Computed values

a-HfO2, initially bare, after adding HCl at 10.0 nm⁻², recoil ejection of HCl from the surface, HCl with no covalent bonds to the surface and its Cl 1.31 Å below the highest atom, kicked as a whole along the outward normal with 0.4014 eV, 1.19 nm² cell, 0 K, single trajectory; r2SCAN molecular dynamics (remark: may be off, as the trajectory didn't conserve energy well; a learned potential made the glass); Ek of HCl normal to the surface (t = 35.8 fs) 0.34 eV; Ek of HCl normal to the surface (t = 74.8 fs) 0.27 eV; Ek of HCl normal to the surface (t = 119.8 fs) 0.21 eV; Ek of HCl normal to the surface (t = 169.3 fs) 0.17 eV; Ek of HCl normal to the surface (t = 224.8 fs) 0.14 eV; Ek of HCl normal to the surface (t = 286.3 fs) 0.11 eV
monoclinic Ga2O3, Be_Ga–V_O complex, mean bond lengths 1.84 Å to the 4 O neighbours of the Ga site and 1.91 Å to the 3 Ga neighbours of the O site, net magnetization 1 μB at charge 0 and 0 μB at charge -1, metastable configuration of charge -1; DD-r2SCAN (remark: one charge is never the lowest (negative U); from an extrapolated curve; such values missed their lab check); ΔE_rel at q = -1, initial geometry q = 0 1.38 eV; Huang-Rhys parameter for charge state -1, from the relaxed geometry of charge state 0 51
a-HfO2-coated a-InGaZn4O7, O atom (bonded to 2 Zn at 1.95 to 1.97 Å and 1 Hf at 2.06 Å; 3.1 Å from the defect's centre; 0.5 Å into the amorphous InGaZn4O7 from the interface) at an O vacancy (charge 0; 2.7 Å into the amorphous InGaZn4O7 from the interface) in a stack; HSE06 ΔSCF (remark: atoms' shifts narrowly missed their lab check; one small model of the interface); EB(O 1s, with defect) − EB(O 1s, same atom without defect) 0.04 eV
a-Si4O5N2, reaction Si-N + HCl → Si-Cl + H-N of one molecule with one Si-N bond, one site selected as typical, initial bond length 1.71 Å, attacked Si linked to 1 O and 3 N, leaving-group N to 3 Si at 113° and 119° to the bond being broken; r2SCAN+rVV10 (remark: this method missed its lab check on reaction energies; a learned potential made the glass; the attacked bond doesn't fully break); ΔE_rxn (vs. free molecule + empty glass, negative = favourable) 1.14 eV
α-quartz SiO2 [P3221], Sn on Si's site next to interstitial Cu, charge +2, spin 1/2, about C1 symmetry, nucleus: Cu with 4 O at 1.87 to 2.22 Å, part of the defect and with the most spin; r2SCAN on HSE06 geometries (remark: not checked against measurements); CQ(⁶³Cu) -67.6 MHz
α-Al2O3, Na_Al, charge -1, spin 1/2, about C1 symmetry, nucleus: Al with 6 O at 1.78 to 2.03 Å, 1.96 Å from the atom with the most spin; PBEsol on HSE06 geometries (remark: the isotropic part lacks core polarization); a_iso(²⁷Al) -11.7 MHz; ²⁷Al anisotropic hyperfine constant b (A∥ = a + 2b) 0.67 MHz
breakup of surface-bound Rh(CH2CHCH2)(CO)2 into adsorbed Rh(CO)2 and CH2CHCH2 fragments on the (211) face of rhodium already carrying 7.5 NH per square nanometer, 1.07 nm² surface supercell; optB88-vdW//rev-vdW-DF2 (remark: the same calculation in rev-vdW-DF2 missed its lab check on clean surfaces' barriers; the layer rearranges into a higher form than its reference, and a lower one may exist); activation energy from the adsorbed reactant 0.42 eV; apparent activation energy relative to the gas-phase reactant -1.73 eV
H-passivated Ge(100)-2×1 surface made up of H–Ge–Ge–H dimers, band of the antisymmetric deformation of CH3 bonded to N (mixed with the antisymmetric deformation of CH3 bonded to C; 2 modes per cell) at the reacting site after the step Ge-H* + Hf(NEtMe)4 → Ge-NEtMe* + HfH(NEtMe)3, 1.3 nm² supercell; DFT (PBEsol) (remark: not checked against measurements; the product may have lower forms); per-cell infrared absorption intensity for light polarized normal to the surface 3.4 km/mol
extra yttrium atom in amorphous hydrogenated silicon carbide (a-SiC:H) with H content of 42%, net charge +1, Fermi energy at midgap, cell average over ground-state sites; r2SCAN+rVV10 on r2SCAN geometries (remark: not checked against measurements; the glass is a bond-switching model); formation energy in the Y-rich limit (bulk Y reference) 0.26 eV; dissolution energy with respect to a free Y atom -4.08 eV
the gas-phase abstraction Rh(Me-amd)(CO)2 + NH2 → Rh(CH3NC(CH2)NCH3)(CO)2 + NH3, Me-amd: N,N'-dimethylacetamidinate; ωB97M-V//ωB97X-D3(BJ); Eckart tunnelling factor κ at 100 °C for the highest TS 9.3; Eckart tunnelling factor κ at 200 °C for the highest TS 3.9; Eckart tunnelling factor κ at 300 °C for the highest TS 2.5; Eckart tunnelling factor κ at 400 °C for the highest TS 1.9
non-crystalline In–Ga–Zn oxide with [In]:[Ga]:[Zn] = 1:3:6, O atom (bonded to 1 Ga and 2 Zn; 3.88 Å from the defect) at an O vacancy (charge +2; the missing O was bonded to 1 Ga and 2 Zn; nearest metals Zn at 1.8 Å, Ga at 2.4 Å, Zn at 2.5 Å, Zn at 2.7 Å and Ga at 2.8 Å); r2SCAN meta-GGA (remark: not checked against measurements; a learned potential made the glass; includes a lasting rearrangement of the glass; without the cell's charged background, about 0.2 eV higher per unit of positive charge; with the core hole its sign may differ); initial-state O 1s core-level binding energy shift relative to the O average in the defect-free film -0.13 eV; O 1s binding energy shift in the initial-state approximation, relative to the same atom without the defect 0.03 eV
Si(110):H (1 H per top Si), etch step H2O2(g) → H2O (near the surface, with no covalent bond to it) + O (on the site's own Si and its neighbour H), with the surface's Si-H (the named bond) parted (the first reaction of H2O2 near the Si-H end group's bond of (*Si)(*SiH)2SiH), 1.25 nm² supercell; r2SCAN+rVV10; zero-point vibrational energy (ZPVE) correction to the barrier height from the adsorbed state -0.10 eV; transition-state ZPVE relative to that of the separated reactants -0.09 eV; ZPE correction to E_ads (before reaction) 0.01 eV; ΔZPE of reaction, from isolated reactants to product 0.09 eV
LaF3(0001), ligand transfer F* + SiHCl(CH3)2 → H* + SiFCl(CH3)2, which hands H to a top La atom (originally bonded to 9 F), 1.33 nm² cell; r2SCAN+rVV10 (remark: not checked against measurements; a ligand lies under the surface in that form); overall reaction energy for the lowest-energy surface structure found, separated reactants to separated products 0.83 eV
TaC [No. 225], Na_i; optB86b-vdW on r2SCAN geometries (remark: not checked against measurements); Na defect formation energy (reference: elemental bulk Na) 10.99 eV
parallel-plate capacitor of wurtzite-type AlN(0001) with both Pt(111) plates grounded, 8 cation planes thick, fcc Pt strained to fit the film, abrupt single-domain model, with 1/3 N removed for each outermost cation at its top interface, polarized toward the top interface; TASK on r2SCAN+rVV10 geometries (remark: not checked against measurements; an electrode reconstructed; an electrode reconstructed in the reference capacitor); n-type Schottky barrier shift at the top interface with respect to the stoichiometric case -2.44 eV
wurtzite GaN with 4.17% Sr and 4.17% Zr on the cation sublattice, cell and ions relaxed to zero stress, single Ga44Sr2Zr2N48 SQS cell; HSE06 on r2SCAN+rVV10 geometries (remark: this method missed its lab check); theoretical band gap Eg (counting any defect levels) 2.91 eV
2H-MoSe2, Au_Mo; HSE06 hybrid DFT; E_ZPL (electron capture, initial charge 0) 0.78 eV; reorganisation energy λ for electron capture by a centre of charge 0 0.16 eV; mean phonon energy ħω for electron capture at q = 0 19 meV; HR factor S, lower limit (e⁻ capture, charge state 0) 8.4; classical barrier height Eb for radiationless electron capture at defect charge 0 0.62 eV; vertical emission energy for radiative electron capture by the 0 state 0.63 eV
Nb2N [P-31m], Mg on Nb's site; RPBE on r2SCAN geometries (remark: not checked against measurements); solution energy of Mg relative to bulk Mg and bulk Nb 1.14 eV
amorphous InGaO_x (In/Ga = 1/5), O atom (bonded to 2 In and 2 Ga at 1.93 to 2.24 Å), quenched sample no. 8, free of defects; r2SCAN with semicore states (remark: such values missed their lab check; a learned potential made the glass); oxygen-17 quadrupolar coupling C_Q -1.94 MHz
InGaAs2, recoiling As atom, CuAu-ordered zinc blende structure, bonded to 2 Ga and 2 In, 144-atom cell at 0 K, kicked along [-1 0.89 0.53], 12° from pointing at a bonded neighbour, on a line that passes 0.5 Å from the Ga atom 2.4 Å ahead, one trajectory after a recoil of 10.9 eV; r2SCAN molecular dynamics; E_pot(t = 679.79 fs) − E_pot(perfect crystal) 6.32 eV
surface reaction of adsorbed SiH4 with adsorbed Cl, giving adsorbed SiH3 and HCl, on Si-terminated tetragonal MoSi2(112) carrying 4.8 pre-adsorbed Cl per nm², 1.24 nm² surface supercell; RPBE//rev-vdW-DF2 (remark: the surface itself rearranges; the layer rearranges into a higher form than its reference, and a lower one may exist); activation barrier with respect to the separately adsorbed reactants 1.70 eV; activation energy of the reverse reaction from the separately adsorbed products 0.95 eV; coverage-induced shift of the transition-state energy from its clean-surface value, both relative to the gas phase 1.19 eV
H2* dissociation to 2 H* on Ru(0001) + 3.1 Me-amd/nm², 1.59 nm² cell, Me-amd: N,N'-dimethylacetamidinate; harmonic transition-state theory on rev-vdW-DF2 (remark: this method missed its lab check on clean surfaces' barriers; an adsorbed state may be short-lived; no saddle was found on the path); log10 kf(200 °C) in s⁻¹ 12.9; log10 kf(300 °C) in s⁻¹ 13.1; log10 kf(400 °C) in s⁻¹ 13.1
Ta2Si [No. 140], free-standing 0.84 nm diameter [110] nanowire, periodic Ta20Si10 cell of 30 atoms, current parallel to the wire, at 300 K; PBEsol on rescaled r2SCAN geometries (remark: not checked against measurements; partly reconstructed from the ideal cut); Sharvin conductance 2.18 G₀; ballistic electrical conductance divided by cross-section area 0.309 ×10¹⁵ S/m²; ballistic conductance per unit area normalised by its bulk value 0.793; (σ/τ)/(σ/τ)_bulk at equal constant τ 0.398; majority-spin fraction of the ballistic conductance 58 %
non-crystalline In–Ga–Zn oxide with [In]:[Ga]:[Zn] = 1:4:1, In atom (bonded to 6 O; to 5 O without the defect; 2.82 Å from the defect) at interstitial H (charge -1; as a hydroxyl; nearest metals Ga at 2.4 Å, Zn at 2.4 Å, Ga at 2.5 Å, Ga at 2.5 Å and In at 2.8 Å); r2SCAN meta-GGA (remark: such values missed their lab check, which had only other elements; a learned potential made the glass; metals trap two of the electrons, and in HSE06 such forms are almost never as stable as charge +1); QCC C_Q for In-115 -133 MHz; asymmetry parameter of the nuclear quadrupole interaction 0.75
defective monoclinic Hf0.5Zr0.5O2 (P21/c) containing non-charge-compensated O vacancies, 1.56% of O sites, coherent with the (001) plane of the polar phase at 0% biaxial strain, in its own most stable orientation, one SQS supercell (Hf16Zr16O63); DFT-LDA (remark: not checked against measurements); energy relative to the polar orthorhombic Pca2_1 film -34.0 meV per formula unit
non-crystalline In–Ga–Zn oxide with [In]:[Ga]:[Zn] = 4:1:1, O atom (bonded to 2 In and 1 Ga; 3.80 Å from the defect) at an O vacancy holding two H (charge 0; as two H on metals; the missing O was bonded to 3 In; nearest metals In at 2.1 Å, In at 2.2 Å, In at 2.2 Å, In at 3.0 Å and In at 3.4 Å); r2SCAN meta-GGA (remark: such values missed their lab check; a learned potential made the glass); oxygen-17 quadrupolar coupling C_Q 4.39 MHz; asymmetry parameter of the nuclear quadrupole interaction 0.69
substitutional hafnium (Hf_In) near the interface in an amorphous HfO2-on-In3GaZn2O8 stack, both layers amorphous, at a depth of 0.8 Å in amorphous In3GaZn2O8 from interface 2, 6-fold coordinated by O; TASK (remark: one site in one model; shallow levels aren't counted); stable charge state across the a-In3GaZn2O8 band gap 1 e
AlN model cluster Al(OH)2(H2O)-NH2 at the second transition state of its aluminum–nitrogen bond scission by HF in aqueous medium, 3 further explicit waters, etchant at 1 mol/L, a path on which the metal first binds the new group; at this point: Al-N breaks; ωB97M-V/SMD//B3LYP-D4; WBI of the Al–N bond to the leaving group 0.09; partial charge on the central Al from IAO population analysis 1.57 e; leaving N atom charge (IAO) -0.84 e
hafnon (HfSiO4), Al_Si–Al_Si complex, charge 0, atom: Al with 4 O at 1.70 to 1.86 Å, part of the defect; HSE06 ΔSCF on r2SCAN geometries (remark: such values missed their lab check, which had only other elements); ΔEB(Al 2p) relative to Al_Si (q = -1) 1.07 eV
a shorted capacitor of wurtzite Ga0.67Sc0.33N (0001) between Hf-ended HfN(111) electrodes, 8 cation planes thick, ordered alloy with zigzag chains of the rarer cation, rock-salt HfN strained to fit the film, single domain, planes counted from the interface that the polarization points away from; r2SCAN+rVV10 (remark: not checked against measurements; an interface reacted); average cation Bader charge in cation layer 1 0.84 e; average cation Bader charge in cation layer 2 1.68 e; average cation Bader charge in cation layer 3 1.70 e; average cation Bader charge in cation layer 4 1.70 e; average cation Bader charge in cation layer 5 1.70 e; average cation Bader charge in cation layer 6 1.69 e
zinc-blende GaAs [F-43m], As on Ga's site next to B on Ga's site, in its lowest form at each charge; r2SCAN meta-GGA; double donor level (2+/+) above Ev 0.10 eV; pressure coefficient of the (+2/+1) charge transition level with respect to the valence band edge 4 meV/GPa; rate of change with pressure of EC − ET for the (+2/+1) level 106 meV/GPa
pristine (110) facet of Ta, ordered monolayer of C6H6O (R-OH → RO* + ½ H2, R = phenyl), areal density 4.35 nm⁻², 2-molecule supercell; BEEF-vdW on rev-vdW-DF2 geometries (remark: not checked against measurements); work function of the unfunctionalized surface 5.00 eV